wurtzite GaN (P6₃mc), hydrogen–boron complex (Hᵢ–B_Ga), Cs-symmetric defect, net charge +1 by HSE06 at r2SCAN's lattice → H–N bond length at the defect 1.009 Å, H...N separation between the hydrogen of the defect and the closest acceptor it points towards 2.385 Å, mean B–N distance (defect B to 3 N neighbours) 1.524 Å